Simulation summary

Compound & Space group & Case & Theory & Remark & Ionization potential (IP) [eV] \\
\hline
tungsten sulfoselenide & P-3m1 & 2D sheet, number of layers: 3 & PBE+D3(BJ) & doubtful & 4.44 \\